* Al(111) on AlF3(01−12) (rhombohedral trifluoride structure): r2SCAN+rVV10 (remark: this method failed a lab check: a work of adhesion's change between two substrates) interfacial cleavage energy 0.50 J m-2, Wad (capped at 2γ_metal) 0.50 J m-2, wetting angle 121 °